formula; space group; case; functional; result; observed
NaLiTeO₄; #13; -; HSE06 hybrid DFT; computed minimum vertical gap between the valence and conduction bands 3.93 eV; -
Cu₃(OH)₂F₄; #14; -; HSE06 hybrid DFT; computed E_gap 4.04 eV; -
aluminium metaborate; #24; -; DFT (PBE); "theoretical density 1.38 g/cm³; E_compound − E_competing phases 48 meV/atom; cohesive energy 6.59 eV atom⁻¹"; -
HfMoO₄(TeO₃); #156; ISPIN = 1; r2SCAN meta-GGA; "theoretical density 5.75 g/cm³; cohesive energy 5.66 eV atom⁻¹"; -
BaZn2Sb2; Pnma; no spin; r2SCAN meta-GGA; mean atomic volume 27.9 Å^3/atom; -
MnNi₃N; #123; -; r2SCAN meta-GGA; net magnetic moment μ 1.01 μB per atom; -
La₇Ir₂P₆; #164; -; DFT (PBEsol); net magnetic moment μ 0.00 μB per atom; -
NbB₃; #166; -; r2SCAN meta-GGA; mean atomic volume 9.9 Å^3/atom; -
Mg₈O₇(OH)₂; #8; -; r²SCAN+rVV10; bulk modulus B 137 GPa; -
Ru₂CoSn; #225; -; r2SCAN meta-GGA; "theoretical density 10.66 g/cm³; E_compound − E_competing phases 161 meV/atom; cohesive energy 5.05 eV atom⁻¹; D(EF) 0.75 per eV per atom"; -
AlMo₃O₆; #148; -; r²SCAN+U; computed minimum vertical gap between the valence and conduction bands 3.20 eV; -
Re₂OsRh₂Al₄; #139; -; r2SCAN meta-GGA; mean atomic volume 13.6 Å^3/atom; -
K₃Ca₂H₇; #139; -; DD-r²SCANH; computed E_gap 6.15 eV; -
NaMo₂O₄; #6; -; DFT (PBEsol); net magnetic moment μ 0.00 μB per atom; -
BaSn₃; #194; -; r2SCAN meta-GGA; bulk modulus B 33 GPa; -
Si₄As₂S₁₁; #8; -; r2SCAN meta-GGA; mean atomic volume 39.3 Å^3/atom; -
Li2Be(CO3)2; C2; -; PBE0; mean atomic volume 11.0 Å^3/atom; -
Mg₂MnO₃; #13; transition: Néel; r²SCAN+U fit to orders; θCW (fit to energies of magnetic configurations) -279 K; -
spinel Sn3N4; Fd-3m; -; DFT (PBE); E_f 0.26 eV atom⁻¹; -
NaCaTiF₆; #163; -; r2SCAN meta-GGA; "theoretical density 2.96 g/cm³; E_compound − E_competing phases 68 meV/atom; cohesive energy 5.12 eV atom⁻¹"; -
lithium chloride; #186; -; r2SCAN meta-GGA; "theoretical density 1.72 g/cm³; E_compound − E_competing phases -1028 meV/atom; cohesive energy 3.51 eV atom⁻¹"; LiCl (Fm-3m): density 2.07 g/cm³ (theoretical density), cohesive energy 689.66 kJ/mol (standard enthalpy of atomisation at 298 K)
RbTlMnF₅; #47; -; r²SCAN+U; net magnetic moment μ 0.00 μB per atom; -
MnInZrF₉; #156; -; r2SCAN meta-GGA; "maximum local magnetic moment 4.16 Bohr magnetons; net magnetization 0.00 T; energy change from FM to the most stable non-FM ordering -2 meV per magnetic atom"; -
Ag3Fe2O5; C2/m; -; r²SCAN+U; "theoretical density 6.67 g/cm³; E_compound − E_competing phases 27 meV/atom"; -